crystal, space group, case, theory, tensile surface stress averaged over directions [N/m]
Nb2Ru, P-3m1, "(10-10) surface, ending in NbRu over 2 Nb", r2SCAN, 2.0
half-Heusler YPdBi, F-43m, "(110) surface, ending in YPdBi over YPdBi", r2SCAN, 1.1
SrNb8O14, Pbam, "(100) surface, ending in 3 O (out of 4 O) over O (out of 4 O), 4 Nb, SrO6, 4 Nb, 4 O and 4 O", r2SCAN, -2.3
LaAuZn₃ (101) surface, "Cmcm, orthorhombic", Zn termination above LaAuZn, r2SCAN, 0.3
C15 LaRh₂ (100) surface, "Fd-3m, cubic", half a plane of La termination above 2 Rh, r2SCAN, 2.0
Y3ZrO6, R-3, "(21-34) surface, ending in Y over YO2, Y and Zr2O8", r2SCAN, 0.9
iron digermanide (001) surface, "C2/m, monoclinic", Ge termination above Fe, r2SCAN, 1.6
Mo3CoB3, Cmcm, "(001) surface, ending in half a plane of Co over MoB", r2SCAN, 3.5
La₂Al₃Ge₄ (001) surface, "Cmce, orthorhombic", half a plane of Al termination above Ge, r2SCAN, 1.5
NaAlGe (100) surface, "P4/nmm, tetragonal", NaAlGe termination above NaAlGe, r2SCAN, 0.3
AuCu3-type ScIn₃ (110) surface, "Pm-3m, cubic", half a plane of ScIn termination above 2 In, r2SCAN, 1.9
Gd8Sn3O8, C2/m, "(100) surface, ending in half a plane of Sn over O", r2SCAN, 0.1
Heusler Pd₂ZrAl (110) surface, "Fm-3m, cubic", Pd₂ZrAl termination above Pd₂ZrAl, r2SCAN, 3.5
PuSi, Pnma, "(210) surface, ending in Si over Pu", r2SCAN, 0.9
hcp yttrium (10-11) surface, "P6₃/mmc, hexagonal", Y termination above Y, r2SCAN, 0.5
Ag₃Sn (101) surface, "I4/mmm, tetragonal", half a plane of Sn termination above Ag, r2SCAN, 0.9